{"formula": "the gas-phase protolysis Ti(CH3)2Cp2 + CH3OH → Ti(CH3O)(CH3)Cp2 + CH4", "xc": "ωB97X-D3(BJ)", "new Ti–O bond length in the first product [Å]": 1.84, "Mayer bond index for the Ti-O bond formed in the first product": 1.02, "Ti Hirshfeld charge (first product) [e]": 0.37, "interatomic distance R(H-C) of the newly created bond in the second product [Å]": 1.10, "second-product Mayer bond order for the newly created H–C bond": 1.00}
{"formula": "the first intermediate in the aqueous cleavage of the Ti-O bond of Ti(OH)F2-OTi(OH)3 (a cluster model of TiO2) by H2O2 (keeping its O-O bond)", "case": "3 further explicit waters, etchant at 1 mol/L, a path on which the metal first binds the new group; at this point: with the bond whole and a new group other than water on the metal", "xc": "B3LYP-D4/C-PCM", "Ti–O_LG distance (LG: leaving group) [Å]": 1.738}
{"formula": "the gas-phase ligand exchange Ti(CH3CH(CH3)O)4 + BH3 → TiH(CH3CH(CH3)O)3 + BH2OCH(CH3)2", "xc": "ωB97X-D3(BJ)", "distance between the Ti and O atoms of the reacting bond in the first reactant [Å]": 1.80, "Ti–O Mayer bond order in the first reactant (reacting bond)": 0.97, "Ti partial charge in the first reactant (Hirshfeld scheme) [e]": 0.60, "reacting B-H bond distance in reactant 2 [Å]": 1.20, "Mayer bond order of the reacting B-H bond in the second reactant": 0.98, "q_Hirshfeld(B) in reactant 2 [e]": 0.18}
{"formula": "product complex of the gas-phase ligand exchange Ti(CH3CH(CH3)O)4 + Al(CH3)3 → Ti(CH3CH(CH3)O)3(CH3) + Al(CH3CH(CH3)O)(CH3)2", "case": "in the singlet electronic state", "xc": "ωB97X-D3(BJ)", "r_Ti–O (bond cleaved in the reaction) [Å]": 2.04, "Mayer bond order of the reaction's scissile Ti–O bond": 0.42, "r_Al–C (bond cleaved in the reaction) [Å]": 4.01, "Mayer bond order of the reaction's scissile Al–C bond": 0.00, "r_Ti–C (bond formed during the reaction) [Å]": 2.08, "titanium-carbon bond order from Mayer analysis for the bond that the reaction forms": 1.17}